Computed values

formula  symmetry  method  result
PtSr4Ba  C2/c  r2SCAN meta-GGA  elastic constant (C46) 0.7 GPa
C13H17BO3  P-1  r2SCAN+rVV10  elastic constant (C24) -5.8 GPa; elastic constant (C25) 1.7 GPa; elastic constant (C26) -2.4 GPa; elastic constant (C34) 2.2 GPa; elastic constant (C35) 0.4 GPa; elastic constant (C36) -0.4 GPa
Pd12Ti3Mg  P4/mmm  r2SCAN meta-GGA  elastic constant (C11) 241 GPa; elastic constant (C12) 152 GPa; elastic constant (C13) 143 GPa; elastic constant (C33) 236 GPa; elastic constant (C44) 103 GPa; elastic constant (C66) 110 GPa
InCuSrP2  C2/m  r2SCAN meta-GGA  elastic constant (C46) 3.4 GPa
V2ZrF8  C2/m  r2SCAN+U  elastic constant (C11) 123 GPa; elastic constant (C12) 30.6 GPa; elastic constant (C13) 33.2 GPa; elastic constant (C22) 206 GPa; elastic constant (C23) 38.0 GPa; elastic constant (C33) 146 GPa
Sr3LaP3  P213  r2SCAN+rVV10  elastic constant (C11) 102 GPa; elastic constant (C12) 21.0 GPa; elastic constant (C44) 23.8 GPa
Gd3SbO3  C2/m  r2SCAN meta-GGA  elastic constant (C44) 43.4 GPa; elastic constant (C55) 48.4 GPa; elastic constant (C66) 44.2 GPa; elastic constant (C15) 5.0 GPa; elastic constant (C25) 2.9 GPa; elastic constant (C35) -7.8 GPa
CuPd9Sb2  P4/mmm  r2SCAN meta-GGA  elastic constant (C11) 205 GPa; elastic constant (C12) 149 GPa; elastic constant (C13) 146 GPa; elastic constant (C33) 200 GPa; elastic constant (C44) 69.3 GPa; elastic constant (C66) 59.5 GPa
La3PdPt2Sn3  P-62m  r2SCAN meta-GGA  elastic constant (C11) 144 GPa; elastic constant (C12) 58.3 GPa; elastic constant (C13) 76.7 GPa; elastic constant (C33) 154 GPa; elastic constant (C44) 48.2 GPa
Cr10Ni3O18  P-3  r2SCAN+U  elastic constant (C15) -0.3 GPa
Hg3SeS2  Cc  r2SCAN+rVV10  elastic constant (C46) -6.5 GPa
Ca4MgIn  C2/m  r2SCAN meta-GGA  elastic constant (C11) 38.5 GPa; elastic constant (C12) 22.0 GPa; elastic constant (C13) 13.6 GPa; elastic constant (C22) 39.7 GPa; elastic constant (C23) 12.8 GPa; elastic constant (C33) 49.5 GPa
Rb2NaNbS4  P-1  r2SCAN+rVV10  elastic constant (C11) 37.7 GPa; elastic constant (C12) 9.0 GPa; elastic constant (C13) 11.5 GPa; elastic constant (C22) 37.3 GPa; elastic constant (C23) 13.3 GPa; elastic constant (C33) 45.8 GPa
AgGaSe2O8  C2/m  r2SCAN meta-GGA  elastic constant (C11) 89.9 GPa; elastic constant (C12) 49.9 GPa; elastic constant (C13) 27.8 GPa; elastic constant (C22) 185 GPa; elastic constant (C23) 41.7 GPa; elastic constant (C33) 66.7 GPa
Zr8Al  I4/mmm  r2SCAN meta-GGA  elastic constant (C11) 150 GPa; elastic constant (C12) 64.1 GPa; elastic constant (C13) 74.9 GPa; elastic constant (C33) 123 GPa; elastic constant (C44) 55.5 GPa; elastic constant (C66) 27.6 GPa
MnMg2N2  C2/m  r2SCAN meta-GGA  elastic constant (C44) 73.2 GPa; elastic constant (C55) 75.2 GPa; elastic constant (C66) 81.7 GPa; elastic constant (C15) 50.0 GPa; elastic constant (C25) 4.7 GPa; elastic constant (C35) 29.7 GPa